At the r²SCAN+rVV10 level, RbCl3 (Pnma) shows an elastic constant (C11) of 23.4 GPa, an elastic constant (C12) of 7.7 GPa, an elastic constant (C13) of 18.0 GPa, an elastic constant (C22) of 26.5 GPa, an elastic constant (C23) of 7.4 GPa and an elastic constant (C33) of 24.4 GPa.
At the r²SCAN level, Dy2Pd2In (P4/mbm) shows an elastic constant (C11) of 134 GPa, an elastic constant (C12) of 76.8 GPa, an elastic constant (C13) of 75.9 GPa, an elastic constant (C33) of 126 GPa, an elastic constant (C44) of 45.5 GPa and an elastic constant (C66) of 41.8 GPa.